{"formula": "P diffusion along the Σ13 (31-40)[0001] symmetric tilt grain boundary in hcp Ru", "xc": "RPBE", "remark": "the same calculation in r2SCAN missed its lab check", "migration energy of the P–vacancy pair on Ru sites along [0001] [eV]": 1.42, "migration energy of the P–vacancy pair on Ru sites along [5-720] [eV]": 2.34, "activation energy for migration of the P interstitial or interstitialcy along [0001] [eV]": 1.44, "activation energy for migration of the P interstitial or interstitialcy along [5-720] [eV]": 1.83}